DFT results

Ir$_{3}$RhAl$_{4}$ [I4/mmm], (100) facet, 6.3 Å slab; HSE06; near-Fermi-level density of states (DOS, window half-width ≈ 0.2 eV) 0.368 states/eV per atom
V$_{2}$CSn MAX phase [P6$_{3}$/mmc], (11$\bar{2}$0) facet, 6.2 Å slab; rev-vdW-DF2; near-Fermi-level density of states (DOS, window half-width ≈ 0.2 eV) 0.918 states/eV per atom